gas-phase dissociative electron attachment e⁻ + MoO2(NMe2) → MoO2 + NMe2⁻ by ωB97M-V//ωB97X-D3(BJ) (remark: not checked against measurements) → thermochemical threshold at 0 K 3.35 eV
La-doped ferroelectric ZrO₂ (Pca21, 6.25% cation substitution, 1.56% of O sites vacant for charge compensation) with dopants filling adjacent (001) cation planes one after another, stress-free, Zr30La2O63 cell by r2SCAN+rVV10 → cell volume normalized per cation site 34.53 Å^3, mean anion polar displacement (fluorite reference) 0.306 Å
gaseous RhMe(CO)2, name: dicarbonyl(methyl)rhodium by CCSD(T)//ωB97X-D3(BJ) (remark: not checked against measurements) → vertical ionization potential 8.51 eV, adiabatic ionization energy 7.87 eV, EA_vert 1.00 eV, adiabatic EA 1.43 eV, anion VDE 1.84 eV
polar-oriented GaN with SiO₂ overlayers, O atom (bonded to 2 Si at 1.61 to 1.63 Å with an angle of 148°; 1.3 Å into the amorphous SiO2 from the interface at the N face (000-1) of GaN) in a stack by PBEsol ΔSCF on HSE06 geometries (remark: atoms' shifts narrowly missed their lab check; one small model of the interface) → O 1s binding energy shift relative to the average inside the amorphous SiO₂ -0.27 eV, O 1s binding-energy shift in the initial-state approximation, referenced to the mean line inside the amorphous SiO₂ layer 0.34 eV, final-state part of the O 1s CLS (vs. a-SiO₂ interior mean) -0.61 eV
NiSi₂ (nickel silicide), non-close-packed step running along [112̄] on the (111) surface, fluorite structure, unreconstructed, terrace ending in a whole Si-Ni-Si layer, one layer high, from the vicinal (021) surface with terraces 3.8 Å wide, third lowest-energy edge termination in PBEsol at midway chemical potentials, whose least coordinated atom is Si with 4 neighbours, stoichiometric by LDA on rescaled PBEsol geometries (remark: the same calculation in r2SCAN+rVV10 missed its lab check) → E_step per period along the step 1569 meV, step energy per unit length 238.8 meV/Å
Y-doped wurtzite Al₀.₇₅Sc₀.₂₅N with Y on 8.33% of cation sites, (0001) film at -2% biaxial strain, one quasi-random Al32Sc12Y4N48 cell, single domain by DFT-PBEsol (remark: not checked against measurements) → stiffness tensor element c11 291 GPa, stiffness tensor element c12 160 GPa, stiffness tensor element c13 129 GPa, stiffness tensor element c33 240 GPa, stiffness tensor element c44 75 GPa
diamond (C), substitutional vanadium impurity, charge -1, 2 unpaired electrons, no free-carrier scattering, 1e20 defects/cm³, 300 K, relaxation-time approximation by HSE06 (partly with r2SCAN force constants) + T-matrix and Boltzmann transport (remark: the same calculation in r2SCAN missed its lab check on dopants that give free carriers; leaves out scattering by the defect's spin or reorientation; from a small supercell, whose images affect the defect strongly) → 50% accumulation frequency of the lattice thermal conductivity 5.3 THz, phonon mean free path (MFP) at which cumulative κ reaches 50% of the total 720 nm
α-AlF₃(011̄2) (CN = 5 site), reaction Al* + 3 F* + TMEDA(g) → Al vacancy + AlF3(TMEDA)(g) (TMEDA = tetramethylethylenediamine) at a top Al atom (originally bonded to 5 F), 1.92 nm² cell by HSE06-D3(BJ)//r2SCAN+rVV10 (remark: not checked against measurements) → net reaction energy per atom removed 3.12 eV
dissociative electron ionisation of an isolated TiBr₄ molecule into TiBr₃⁺, atomic bromine and 2 outgoing electrons by PBE0-D3(BJ)//ωB97X-D3(BJ) (remark: not checked against measurements) → thermochemical threshold at 0 K 11.84 eV
SiO₂ (amorphous, OH surface density 4.1/nm²), etch step (*O)SiF3 + CH2F2(g) → *OCH2F + SiF4(g) (CH2F2 breaking the last Si-O back bond; once the site has reacted with 2 HF), at the Si that starts bonded to F at 1.56, F at 1.57, F at 1.57 and O at 1.60 Å, whose 1.60 Å bond breaks, 1.45 nm² cell by rev-vdW-DF2//r2SCAN+rVV10 (remark: not checked against measurements; one patch of a glass that a learned potential made; one site of one small amorphous model; the surface is metastable, as it has a lower form) → reactant adsorption energy (negative if bound) -0.28 eV, E_rxn (non-interacting products minus non-interacting reactants) 0.10 eV, reaction energy ΔE at the most favourable site found (isolated reactants to isolated products) -0.14 eV, final-state energy relative to the separated reactants (products still adsorbed) -0.18 eV
non-crystalline InGaZnO₄ formed by cooling at 3 kelvin per picosecond, O atom (bonded to 3 In and 1 Ga; 3.34 Å from the defect) at interstitial H (charge +1; as a hydroxyl; nearest metals Zn at 2.4 Å, Zn at 2.5 Å, In at 2.6 Å, In at 2.8 Å and Ga at 3.3 Å) by DFT-r2SCAN (remark: not checked against measurements; a learned potential made the glass; without the cell's charged background, about 0.2 eV higher per unit of positive charge; with the core hole its sign may differ) → initial-state O 1s core-level binding energy shift relative to the O average in the defect-free film 0.56 eV, initial-state oxygen 1s core-electron binding energy minus that of the same atom without the defect 0.13 eV
vacant O site near the boundary between non-crystalline Al₂O₃ and non-crystalline SiO₂, 4.4 Å into the amorphous Al2O3 from interface 1, at a site bonded to 3 Al by DFT-HSE06 (remark: one site in one model) → net magnetic moment (spin only) in charge state -2 0.00 Bohr magnetons, shortest Al-Al distance across the vacancy in charge state -2 2.60 Å
CH₂NH₂(ads) → CH₂(ads) + NH₂(ads) on Ni(111) by harmonic transition-state theory on r2SCAN+rVV10//rev-vdW-DF2 (remark: the same calculation in rev-vdW-DF2 missed its lab check on barriers) → log10(k1/s⁻¹), forward step, T = 200 °C 3.5, log10(k1/s⁻¹), forward step, T = 300 °C 5.2, log10(k1/s⁻¹), forward step, T = 400 °C 6.4, 300 °C reverse rate constant per site at unit coverages, log10(k/s⁻¹) 1.7
monoclinic ZrO₂ (space group P2₁/c), substitutional S on the O site (SO), on the O site with 3 Zr neighbours at a mean 2.09 Å, net spin 0 μB at charge +2 and 1 μB at charge +1 by DFT-r2SCAN (remark: it has rearranged away from the named sites; one charge is never the lowest (negative U)) → configuration-coordinate difference ΔQ between the q = +2 and q = +1 equilibrium geometries 4.06 amu^½ Å, maximum ionic displacement between the +2 and +1 charge states 0.43 Å
indium gallium oxide (amorphous, 1 In per 1 Ga), O atom (bonded to 3 In and 1 Ga; 3.72 Å from the defect) at interstitial H (charge -1; as H on metal; nearest metals Ga at 1.7 Å, In at 2.0 Å, Ga at 3.3 Å, In at 3.3 Å and In at 3.4 Å) by LAK on r2SCAN geometries (remark: such values missed their lab check; a learned potential made the glass; usually not the lowest form at this charge) → ¹⁷O NMR quadrupolar coupling parameter C_Q -1.27 MHz
second intermediate in the aqueous oxidation of the Si-Si bond of SiH2(OH)-SiH2PH2 (a cluster model of phosphorus-doped silicon) by H2O2, 3 further explicit waters, etchant at 1 mol/L, multistep oxidation; at this point: adduct by ωB97M-V/SMD//B3LYP-D4 → Si-Si Wiberg bond order (bond to the leaving group) 0.95, IAO atomic charge at the Si centre 0.80 e, partial charge on the leaving silicon from intrinsic atomic orbital analysis 0.34 e